[r²SCAN] V4Ni3CuO14 (space group P1): average distance d_avg from Ni to the 4 nearest atoms = 1.970 Å
[GGA-PBEsol] PdNi2Pt3Ca3Ge6 (space group F222): average distance d_avg from Ni to the 4 nearest atoms = 2.385 Å
[r²SCAN] PtNi3S4 (space group Fmmm): average distance d_avg from Ni to the 4 nearest atoms = 2.196 Å
[r²SCAN] NiCoMn2Ba2P4 (space group C222): average distance d_avg from Ni to the 4 nearest atoms = 2.239 Å
[r²SCAN] V2Ni2O7 (space group C2/c) (remark: not the ground state): average distance d_avg from Ni to the 4 nearest atoms = 1.971 Å
[r²SCAN] Sr2NiRu3Ge4 (space group C222): average distance d_avg from Ni to the 4 nearest atoms = 2.415 Å